Simulation summary

| formula | symmetry | method | remark | energy of mixing from Cs2GeCl3Br and Rb2GeCl3Br in the I4mm structure [meV/atom] |
|---|---|---|---|---|
| ordered Cs0.5Rb1.5GeCl3Br | Amm2 | N12-SX | doubtful: it includes the strain energy of another functional's geometry | -0.992 |